Computed values

Formula & Symmetry & Case & Theory & Result & measured \\
\hline
tetragonal LuNbSi & P4/nmm & - & DFT (r2SCAN) & mass per unit volume 8.30 g/cm3; energy above the convex hull of competing phases -28 meV/atom; E$_{coh}$ 5.84 eV atom⁻¹; electronic DOS g(E$_F$) 0.40 per eV per atom & - \\
trigonal ZrMo$_2$O$_8$ & P-3m1 & - & DFT (r2SCAN) & mass per unit volume 3.71 g/cm3; energy above the convex hull of competing phases 6 meV/atom; E$_{coh}$ 6.14 eV atom⁻¹ & ZrMo2O8 (phase not stated): density 3.9 g/cm³ \\
monoclinic Gd$_{24}$BiGa$_7$O$_{48}$ & Cm & - & DFT (r2SCAN) & mass per unit volume 7.76 g/cm3; energy above the convex hull of competing phases 18 meV/atom; E$_{coh}$ 6.49 eV atom⁻¹ & - \\
TiNi15Si24 & P3m1 & - & DFT (r2SCAN) & mass per unit volume 5.06 g/cm3; energy above the convex hull of competing phases 83 meV/atom; E$_{coh}$ 5.00 eV atom⁻¹; electronic DOS g(E$_F$) 0.27 per eV per atom & - \\
orthorhombic Sc$_6$Pt$_5$Ga & Cmmm & - & DFT (r2SCAN) & mass per unit volume 10.15 g/cm3; energy above the convex hull of competing phases 24 meV/atom; E$_{coh}$ 5.82 eV atom⁻¹; electronic DOS g(E$_F$) 0.55 per eV per atom & - \\
rhombohedral PdCrO$_2$ & R-3m & - & DFT (r2SCAN) & mass per unit volume 7.08 g/cm3; energy above the convex hull of competing phases -24 meV/atom; E$_{coh}$ 5.01 eV atom⁻¹; electronic DOS g(E$_F$) 0.13 per eV per atom & - \\
KMgBi & P4/nmm & - & r2SCAN+rVV10 & mass per unit volume 4.57 g/cm3; energy above the convex hull of competing phases -153 meV/atom; E$_{coh}$ 2.38 eV atom⁻¹ & - \\
hexagonal ThBe$_2$ & P6/mmm & - & r2SCAN+rVV10 & mass per unit volume 7.76 g/cm3; energy above the convex hull of competing phases 250 meV/atom; E$_{coh}$ 4.58 eV atom⁻¹; electronic DOS g(E$_F$) 0.92 per eV per atom & - \\
orthorhombic Ba$_2$Lu$_2$O$_5$ & Ima2 & - & DFT (r2SCAN) & mass per unit volume 7.31 g/cm3; energy above the convex hull of competing phases 36 meV/atom; E$_{coh}$ 6.36 eV atom⁻¹ & - \\
La3Y2Mg3 & Immm & - & DFT (r2SCAN) & mass per unit volume 4.36 g/cm3; energy above the convex hull of competing phases 26 meV/atom; E$_{coh}$ 3.22 eV atom⁻¹; electronic DOS g(E$_F$) 1.32 per eV per atom & - \\
Ba2U2O7 & Imma & - & DFT (r2SCAN) & mass per unit volume 7.52 g/cm3; energy above the convex hull of competing phases -85 meV/atom; E$_{coh}$ 6.72 eV atom⁻¹ & - \\
BaCu2In5 & Immm & - & DFT (r2SCAN) & mass per unit volume 7.34 g/cm3; energy above the convex hull of competing phases 38 meV/atom; E$_{coh}$ 3.03 eV atom⁻¹; electronic DOS g(E$_F$) 0.32 per eV per atom & - \\
trigonal HfTeSe & P3m1 & - & r2SCAN+rVV10 & mass per unit volume 7.59 g/cm3; energy above the convex hull of competing phases 8 meV/atom; E$_{coh}$ 5.22 eV atom⁻¹; electronic DOS g(E$_F$) 0.04 per eV per atom & - \\
rocksalt-derived Mg$_2$NbN$_3$ & C2/m & - & DFT-PBEsol & mass per unit volume 4.92 g/cm3; energy above the convex hull of competing phases -111 meV/atom & - \\
orthorhombic LaMn$_2$GeN & Cmcm & - & r2SCAN+rVV10 & mass per unit volume 6.78 g/cm3; energy above the convex hull of competing phases -102 meV/atom; E$_{coh}$ 4.92 eV atom⁻¹ & - \\
ErCu3Se3 & R-3 & no spin & DFT (r2SCAN) & mass per unit volume 7.26 g/cm3 & ErCu3Se3 (trigonal, Cu2Gd2/3Se2 type, P-3m1): density 7.16 g/cm³ (X-ray) \\
fcc Pr & Fm-3m & no spin & DFT (r2SCAN) & mass per unit volume 6.38 g/cm3; electronic DOS g(E$_F$) 1.377 per eV per atom & Pr (β (fcc), Fm-3m): density 6.805 g/cm³ (X-ray diffraction) \\
La2Bi4O9 & C2 & - & r2SCAN+rVV10 & mass per unit volume 8.40 g/cm3; energy above the convex hull of competing phases 48 meV/atom; E$_{coh}$ 5.10 eV atom⁻¹ & - \\
LaNiSb & P63/mmc & - & DFT (r2SCAN) & mass per unit volume 7.42 g/cm3; energy above the convex hull of competing phases 55 meV/atom; E$_{coh}$ 4.68 eV atom⁻¹; electronic DOS g(E$_F$) 0.34 per eV per atom & - \\
cubic La$_3$PdCl$_3$ & I4$_1$32 & - & r2SCAN+rVV10 & mass per unit volume 5.00 g/cm3; E$_{coh}$ 4.85 eV atom⁻¹ & - \\
CuAlGeSe4 & I-4 & - & DFT (r2SCAN) & mass per unit volume 4.86 g/cm3; energy above the convex hull of competing phases -5 meV/atom; E$_{coh}$ 3.64 eV atom⁻¹ & CuAlGeSe4 (tetragonal): density 4.75 g/cm³ \\
orthorhombic IrZnIn & Pnma & - & DFT (r2SCAN) & mass per unit volume 12.40 g/cm3; energy above the convex hull of competing phases 73 meV/atom; E$_{coh}$ 3.88 eV atom⁻¹; electronic DOS g(E$_F$) 0.37 per eV per atom & - \\
rock-salt SrSe & - & - & r2SCAN+rVV10 & mass per unit volume 4.55 g/cm3; energy above the convex hull of competing phases -511 meV/atom; E$_{coh}$ 4.71 eV atom⁻¹ & density 4.54 g/cm³, cohesive energy 776 kJ/mol, or 4.02 eV per atom (heats of formation) \\
orthorhombic Zr$_2$IrCu & Pmc2$_1$ & - & DFT (r2SCAN) & mass per unit volume 10.03 g/cm3; energy above the convex hull of competing phases 39 meV/atom; E$_{coh}$ 6.20 eV atom⁻¹; electronic DOS g(E$_F$) 0.67 per eV per atom & - \\
hexagonal ReCu$_{72}$Si$_{23}$ & P-6m2 & no spin & DFT (r2SCAN) & mass per unit volume 8.01 g/cm3; E$_{coh}$ 4.14 eV atom⁻¹; electronic DOS g(E$_F$) 0.296 per eV per atom & - \\
orthorhombic CdZn$_2$O$_3$ & Cmc2$_1$ & - & r2SCAN+rVV10 & mass per unit volume 6.21 g/cm3; energy above the convex hull of competing phases 35 meV/atom; E$_{coh}$ 3.72 eV atom⁻¹ & - \\
tetragonal La$_2$NiO$_4$ & P4$_2$/ncm & - & DFT (r2SCAN) & mass per unit volume 7.01 g/cm3; energy above the convex hull of competing phases -5 meV/atom; E$_{coh}$ 6.38 eV atom⁻¹ & La2NiO4 (Fmmm): density 7.02 g/cm³ (powder, 298 K, from literature cell parameters, X-ray density) \\
hexagonal CaAl$_{12}$O$_{19}$ & P6$_3$/mmc & - & DFT (r2SCAN) & mass per unit volume 3.79 g/cm3; energy above the convex hull of competing phases 3 meV/atom; E$_{coh}$ 6.41 eV atom⁻¹ & density 3.79 g/cm³ (theoretical (fully dense) density) \\
orthorhombic CuGeAsSe & Pmn2$_1$ & - & DFT (r2SCAN) & mass per unit volume 5.54 g/cm3; energy above the convex hull of competing phases -12 meV/atom; E$_{coh}$ 3.49 eV atom⁻¹ & - \\
Y3SnTe2 & C2/c & - & r2SCAN+rVV10 & mass per unit volume 6.02 g/cm3; energy above the convex hull of competing phases -17 meV/atom; E$_{coh}$ 5.01 eV atom⁻¹; electronic DOS g(E$_F$) 0.31 per eV per atom & - \\
Sb16Te3 & R-3m & - & r2SCAN+rVV10 & mass per unit volume 6.55 g/cm3; energy above the convex hull of competing phases 2 meV/atom; E$_{coh}$ 2.78 eV atom⁻¹; electronic DOS g(E$_F$) 0.05 per eV per atom & - \\
triclinic Ni$_7$MoO$_{16}$ & P-1 & - & DFT (r2SCAN) & mass per unit volume 4.97 g/cm3; energy above the convex hull of competing phases 138 meV/atom; E$_{coh}$ 4.48 eV atom⁻¹; electronic DOS g(E$_F$) 0.09 per eV per atom & - \\